Q: What does r²SCAN give for N on O's site in ferroelectric LiTaO3 (R3c)?
A: The nitrogen Bader net charge at a total defect charge of +5 is 0.52 e, the nitrogen Bader net charge at a total defect charge of +4 is 0.12 e, the nitrogen Bader net charge at a total defect charge of +2 is -0.57 e and the nitrogen Bader net charge at a total defect charge of -1 is -1.60 e.

Q: What does r2SCAN+rVV10 give for the N_{Te} defect in rhombohedral GeTe?
A: The nitrogen Bader net charge at a total defect charge of -1 is -1.53 e.